1. protolysis reaction Ti(CH<sub>3</sub>)Cl<sub>3</sub>(g) + HN(CH<sub>3</sub>)<sub>2</sub>(g) → Ti(N(CH<sub>3</sub>)<sub>2</sub>)(CH<sub>3</sub>)Cl<sub>2</sub>(g) + HCl(g): CCSD(T)//ωB97X-D3(BJ) (remark: the same calculation in ωB97M-V missed its lab check on transition metals' reaction enthalpies) enthalpy of reaction at 298 K 38.0 kJ mol⁻¹
2. HZO [Pc, #7], complex of hafnium-site titanium and hafnium-site aluminum, ordered phase of the alloy, minimum-energy defect configuration at each q: DD-r2SCAN (remark: the pair may not be bound; the supercell may bias an open shell's anisotropy; not checked against measurements) slope of defect formation energy vs. (001) biaxial tensile strain, charge state -3, Fermi level at VBM -57 meV/%, dE_f/dε (uniaxial stress ∥ [100], tensile ε > 0, q = -3, E<sub>F</sub> = E<sub>VBM</sub>) 13 meV/%
3. single Pb atom on freestanding 1H-phase MoSe<sub>2</sub> monolayer with both Se atoms removed from each of two neighbouring columns: HSE06+rVV10 on r2SCAN+rVV10 geometries (remark: not checked against measurements; leaving the opening costs more) through-sheet diffusion barrier from where the atom lands 1.37 eV
4. a-InGaZnO (In:Ga:Zn = 5:1:6), In atom (bonded to 6 O; 2.97 Å from the defect) at interstitial H (charge +1; as a hydroxyl; nearest metals In at 2.4 Å, Zn at 2.5 Å, In at 2.6 Å, In at 2.7 Å and In at 3.0 Å): LAK on r2SCAN geometries (remark: such values missed their lab check, which had only other elements; a learned potential made the glass) ¹¹⁵In C_Q -137 MHz
5. F-covered AlN(0001) (3 F per 4 topmost Al), surface F atom (bonded to Al; 0.1 Å below the adsorbate-free surface's top heavy atom; one of 4 alike) beside intact adsorbed PH3, at a coverage of 1.00/nm²: r2SCAN ΔSCF on r2SCAN+rVV10 geometries (remark: its lab check passed, but had no case like this; the slab has an unscreened polarization field; the slab's own field lowers the top's lines by roughly 0.55 eV against the substrate's; a bond of the surface opens) F 1s core ionization energy (relative to the vacuum level of the surface with no adsorbate, calibrated using one experimental peak) 690.53 eV
6. gaseous Si(OH)2(OEt), name: ethoxodihydroxosilicon: binary-encounter-Bethe (BEB) theory on G0W0 levels//ωB97X-D3(BJ) (remark: not checked against measurements) Maxwellian electron-impact ionization rate coefficient at T<sub>e</sub> = 2 eV 3.2e-16 m³/s, Maxwellian electron-impact ionization rate coefficient at T<sub>e</sub> = 3 eV 2.5e-15 m³/s, Maxwellian electron-impact ionization rate coefficient at T<sub>e</sub> = 5 eV 1.7e-14 m³/s, Maxwellian electron-impact ionization rate coefficient at T<sub>e</sub> = 10 eV 9.1e-14 m³/s
7. 4H-SiC [P63mc], Al on Si's site next to vanadium (V, which isn't a vacancy) on Si's site, 4H polytype, charge 0, on the Si site with 4 C at 1.89 to 1.90 Å and the Si site with 4 C at 1.88 to 1.89 Å, atom: Al with 4 C at 1.96 to 2.03 Å, part of the defect: r2SCAN ΔSCF (remark: such values missed their lab check, which had only other elements) Al 2p core-level binding energy shift relative to substitutional Al on the Si site in charge state -1 0.60 eV, Al 2p BE shift due to initial-state effects, relative to the Al-on-Si defect at q = -1 0.66 eV, final-state contribution to the Al 2p core-level shift relative to Al on the Si site in charge state -1 -0.06 eV
8. wurtzite gallium nitride [P6<sub>3</sub>mc, #186], complex of nitrogen-site fluorine and gallium-site beryllium, charge +1, Cs symmetry, local vibrational mode: the 2nd highest of 5: DFT (r2SCAN) (remark: may lie within the host's longitudinal optical band) fractional contribution of the defect's beryllium atom to the kinetic energy of the mode 0.47, fraction of the mode's kinetic energy on one N atom 1.71 Å from the defect Be atom 0.13, mode kinetic energy fraction on N at 1.70 Å from the defect Be atom (higher value of 2 such neighbors) 0.09, mode kinetic energy fraction on N at 1.70 Å from the defect Be atom (lower value of 2 such neighbors) 0.07, vibration angle of the defect's Be atom with respect to the c-axis 21 deg